cubic Y₆ThSe₈ (space group Fm-3m) by r2SCAN meta-GGA -> shear elastic modulus 40 GPa, E 101 GPa
rhombohedral GaAlSi₂Se₂ (space group R-3m) by r2SCAN+rVV10 -> shear elastic modulus 24 GPa, E 61 GPa
monoclinic Li₂BeB₄C₄ (space group P2₁/m) by r2SCAN+rVV10 -> shear elastic modulus 148 GPa, E 347 GPa
triclinic Li₃InO₃ (space group P1) by r2SCAN+rVV10 -> shear elastic modulus 64 GPa, E 161 GPa
orthorhombic NaAlO₂ (space group Pnma) by r2SCAN+rVV10 -> shear elastic modulus 49 GPa, E 126 GPa
Be2Si2C3 (space group I-4m2) by r2SCAN meta-GGA -> shear elastic modulus 218 GPa, E 493 GPa
triclinic CaCeSc₄Nb₆O₂₄ (space group P-1) by r2SCAN meta-GGA -> shear elastic modulus 55 GPa, E 146 GPa
orthorhombic Y₃Zr₂Sn₂Bi (space group Cmcm) by r2SCAN meta-GGA -> shear elastic modulus 49 GPa, E 123 GPa
CuAlSi2P4 (space group I-42m) by r2SCAN meta-GGA -> shear elastic modulus 62 GPa, E 155 GPa
B-type Nd₂O₃ by r2SCAN+U -> shear elastic modulus 54 GPa, E 142 GPa
cubic Mg₃GaN (space group Pm-3m) by r2SCAN+rVV10 -> shear elastic modulus 60 GPa, E 146 GPa
tetragonal Th₂Ta (space group I4/mcm) by r2SCAN meta-GGA -> shear elastic modulus 17 GPa, E 48 GPa
orthorhombic La₃As₂Se (space group Immm) by r2SCAN meta-GGA -> shear elastic modulus 42 GPa, E 106 GPa
tetragonal Ba₄P₂S (space group I-42d) by r2SCAN+rVV10 -> shear elastic modulus 22 GPa, E 55 GPa
Sc3Mo8N16 (space group R-3m) by r2SCAN meta-GGA -> shear elastic modulus 168 GPa, E 423 GPa
monoclinic V₃O₅ (space group P2/c) by r2SCAN+U -> shear elastic modulus 94 GPa, E 245 GPa
tetragonal LaAl₃SiC₄ (space group I4/m) by r2SCAN meta-GGA -> shear elastic modulus 118 GPa, E 286 GPa
monoclinic La₃YS₆ (space group P2₁/m) by r2SCAN+rVV10 -> shear elastic modulus 38 GPa, E 98 GPa
Mn6In2C3 (space group P42/m) by r2SCAN meta-GGA -> shear elastic modulus 58 GPa, E 149 GPa
monoclinic WAl₃ (space group C2) by r2SCAN meta-GGA -> shear elastic modulus 85 GPa, E 212 GPa
tetragonal ZnNiMnO₄ (space group P4₁22) by r2SCAN+U -> shear elastic modulus 74 GPa, E 197 GPa
orthorhombic UVO₅ (space group Pbcm) by r2SCAN+U -> shear elastic modulus 69 GPa, E 181 GPa
trigonal Co(IO₃)₂ (space group P3) by r2SCAN+U -> shear elastic modulus 23 GPa, E 57 GPa
trigonal Al₃IrTe₆ (space group P-31c) by r2SCAN+rVV10 -> shear elastic modulus 10 GPa, E 24 GPa
cubic Tm₈Ni₃Pt₂₁ (space group Fm-3m) by r2SCAN meta-GGA -> shear elastic modulus 83 GPa, E 217 GPa
tetragonal Pr₇O₈Te₂ (space group I4mm) by r2SCAN+rVV10 -> shear elastic modulus 24 GPa, E 61 GPa
rhombohedral Bi₆O₈S (space group R-3) by r2SCAN meta-GGA -> shear elastic modulus 22 GPa, E 47 GPa
tetragonal Rh₂HfGa (space group I4/mmm) by r2SCAN meta-GGA -> shear elastic modulus 84 GPa, E 223 GPa
KTaW8Se6S12 (space group P63/mmc) by r2SCAN+rVV10 -> shear elastic modulus 24 GPa, E 58 GPa
BaSr5Fe2Ga2O12 (space group Amm2) by r2SCAN+U -> shear elastic modulus 57 GPa, E 148 GPa
monoclinic Bi₃₁MoAs₁₆S₃₂ (space group Pm) by r2SCAN+rVV10 -> shear elastic modulus 22 GPa, E 55 GPa
cubic Ta₆Co₈Be₁₅ (space group Fm-3m) by r2SCAN meta-GGA -> shear elastic modulus 129 GPa, E 317 GPa